When orthorhombic intermetallic NiSn (space group Cmcm, orthorhombic) is calculated with optB88-vdW, the calculated band gap is 0.0 eV.